Q: What does HSE06 on r²SCAN geometries give for an O atom (neighbours Ga at 1.87 Å (which has 4 O), Ga at 1.91 Å (4 O), Ga at 1.93 Å (5 O); 2.3 Å from the defect) at an O vacancy (charge +2; the missing O was bonded to 3 Ga; nearest metals Ga at 2.0 Å, Ga at 2.1 Å, Ga at 2.7 Å, Ga at 3.0 Å and Ga at 3.0 Å) in amorphous-phase Ga2O3 (remark: such values missed their lab check; a learned potential made the glass)?
A: The ¹⁷O NMR quadrupolar coupling parameter C_Q is 6.78 MHz and the EFG asymmetry parameter η is 0.19.

Task: estimate the rev-vdW-DF2 result for the band of the skeletal bend at Mo bonded to three N and O (mixed with the skeletal bend at C bonded to three C and N; the lower in wavenumber of 2 such; 2 modes per cell) at the reacting site after the step O-H* + Mo(NtBu)2(NMe2)2 → O-Mo(NtBu)2(NMe2)* + HNMe2 on SiO2(101) (α-cristobalite, 4.9 single silanols/nm²) (slab model with a cell area of 1.6 nm²) (remark: such values missed their lab check in r2SCAN+rVV10; the product may have lower forms; less sure, as it couples to atoms that were held).
Answer: intensity-weighted band center in the harmonic approximation 513 cm-1

Q: What does DFT (r2SCAN) give for AlRu (Pm-3m) ((110)[001] shear with a fixed superimposed hydrostatic pressure of 4 GPa, other stresses relaxed to their hydrostatic values, stress and strain in excess of the hydrostatic preload) (remark: run without spin, though a magnetic state lies lower at the highest stress)?
A: The shear stress (true) at 1.4% applied shear strain is 1.98 GPa, the shear stress (true) at 3.5% applied shear strain is 4.91 GPa, the shear stress (true) at 7% applied shear strain is 9.54 GPa, the shear stress (true) at 10.5% applied shear strain is 13.6 GPa, the shear stress (true) at 14% applied shear strain is 16.7 GPa and the shear stress (true) at 17.5% applied shear strain is 18.8 GPa.

Q: What does CCSD(T)//ωB97X-D3(BJ) give for the reaction MoH(CO)4(g) + e⁻ → MoH(CO)3⁻(g) + CO⁺(g) + e⁻ (remark: not checked against measurements)?
A: The reaction threshold energy from thermochemistry at 0 K is 12.36 eV.

Q: What does optB88-vdW//r²SCAN+rVV10 give for the reaction N-H* + MoO2Br2 → N-MoO2Br* + HBr on AlN(0001) with θ(NH2) = 0.75 and θ(NH3) = 0.25 per top-layer Al atom (1.00 nm² periodic slab model) (remark: not checked against measurements; the adsorbed by-product has given its proton to another atom; the polar slab has an unscreened field)?
A: The reaction energy from the separated reactants to the adsorbed products is -0.39 eV and the reaction energy for desorption of the gaseous product is 0.64 eV.

Task: estimate the HSE06-D3(BJ)//r²SCAN+rVV10 result for the reaction [C6H4N3]* + HfCp(NMe2)3 → NMe2* + [C6H4N3]Hf(C5H5)(NMe2)2 (HfCp(NMe2)3 = (cyclopentadienyl)tris(dimethylamido)hafnium) at a full inhibitor layer of benzotriazole (bound by benzotriazole + NH2* → C6H4N3* + NH3; 3.4 per nm²) on NH2/NH-terminated amorphous Si3N4 (4.3 NH2/nm², 4.3 NH/nm²) (1.16 nm² periodic slab model) (remark: not checked against measurements; from a constrained structure, not a true saddle; its edge-sharing tetrahedra may be unusually reactive; one patch of a glass that a learned potential made; the slab has a lower form).
Answer: transition-state energy relative to the separated reactants 4.60 eV and activation energy Ea referenced to the adsorbed state 5.42 eV

Task: estimate the r²SCAN on HSE06 geometries result for a gallium–nitrogen divacancy (Va_{Ga}–Va_{N}) in alpha-GaN (charge -1, spin 1/2, about C1 symmetry, nucleus: N with 3 Ga at 1.92 to 1.93 Å, with the most spin).
Answer: e²Qq/h (¹⁴N) 3.63 MHz and Voronoi atomic spin population ρ 0.779 electrons

Q: What does LAK + Boltzmann transport with a constant relaxation time give for SiTa2 (I4/mcm) (at the r2SCAN equilibrium geometry) (remark: the same calculation in r2SCAN missed its lab check on Hall coefficients for a constant mean free path)?
A: The ordinary Hall coefficient for B ∥ a and ωcτ ≪ 1 at 295 K (RH < 0 for electrons) is -2.39 ×10⁻¹⁰ m³/C, the weak-field ordinary Hall constant at 295 K for a c-axis field (positive if hole-like) is -7.01 ×10⁻¹⁰ m³/C and the 295 K ordinary Hall coeff. (low field, avg. over directions, − for electrons, + for holes) is -3.93 ×10⁻¹⁰ m³/C.